BEEF-vdW run on Ba2Pt3 [#15], neutral platinum monovacancy (VPt) (site 1 of 2), Ba-rich environment, 30 atoms per supercell (remark: doubtful: it includes the strain energy of another functional's geometry) finished: E_form = 0.17 eV